Task: estimate the harmonic transition-state theory on optB88-vdW//rev-vdW-DF2 result for the elementary step CH₃CH* + O* → CH₃C* + OH* on Mo(111) (remark: the same calculation in rev-vdW-DF2 missed its lab check on barriers).
Answer: log10(k_f/s⁻¹) at 200 °C, per site at unit coverages 4.2, log10(k_f/s⁻¹) at 300 °C, per site at unit coverages 5.6, log10(k_f/s⁻¹) at 400 °C, per site at unit coverages 6.6 and log10 of the reverse rate coefficient in s⁻¹ per surface site at 300 °C, for unit coverages of the reacting species 6.8

Q: What does harmonic transition-state theory on optB88-vdW//rev-vdW-DF2 give for the step from cyclo[C(CH₂)CHCHCHCH]* and O* (initial state) to cyclo[C(CH)CHCHCHCH]* and OH* (final state) on the Ru(0001) facet (remark: the same calculation in rev-vdW-DF2 missed its lab check on barriers)?
A: The log10(k_f/s⁻¹) at 200 °C, per site at unit coverages is -5.4, the log10(k_f/s⁻¹) at 300 °C, per site at unit coverages is -2.1, the log10(k_f/s⁻¹) at 400 °C, per site at unit coverages is 0.2 and the log10 of the reverse rate coefficient in s⁻¹ per surface site at 300 °C, for unit coverages of the reacting species is 5.7.